## cubic strontium disilicide (SrSi$_2$) (#213), -3% (111) biaxial strain
PET-OMat-S (machine-learned potential) results
remark: without LO-TO splitting
maximum zone-center phonon frequency (no LO-TO splitting): 434 cm⁻¹

## rhombohedral AgSbNCl (#160)
DFT (PBE) results
remark: doubtful: it includes the strain energy of another functional's geometry
E$_f$: 0.24 eV per atom

## hexagonal zirconium mononitride (ZrN) (#194), initial space group P63mc
DFT (PBEsol) results
E$_f$: -1.60 eV per atom
experiment: ZrN (Fm-3m): formation enthalpy -87 kcal/mol (298 K)

## trigonal Mn$_2$CdSiO$_6$ (#164)
DFT (PBEsol) results
remark: not the ground state
lattice parameter a: 3.442 Å
lattice parameter c: 10.56 Å
calculated density: 5.309 g/cc
mean nearest-neighbour distance: 1.882 Å